DFT results

As measured, ZnS2 (Pa-3) has a band gap of 2.7 eV. According to HSE06, pyrite-type ZnS2 (on the r2SCAN structure) has a calculated band gap Eg of 2.5 eV.